Simulation summary

hydroxyl-covered (0001) face of alpha-Al2O3 bearing 15.3 bridged OH groups per square nanometre, surface Al atom (bonded to 6 O; 0.9 Å below the surface's top heavy atom; one of 7 alike) / r2SCAN on r2SCAN+rVV10 geometries / Bader charge on Al in the ground state 2.51 e / QTAIM charge of Al in the presence of the core hole, including the hole's charge 3.00 e